Simulation summary

With r2SCAN+rVV10, we obtain for a surface Ni atom (bonded to 9 Ni, and to Co of the adsorbate; 0.1 Å below the adsorbate-free surface's top heavy atom) beside the adsorbed product of the step CoCp(CO)2 → Co(C5H5)(CO)* + CO* on bare Ni(111) (coverage 1.20 per nm²) (remark: the product may have lower forms) a smallest bonded Ni–Ni distance of 2.39 Å, a Ni-Ni bond length (max) of 2.51 Å and a Ni–Co bond length to the adsorbate of 2.27 Å.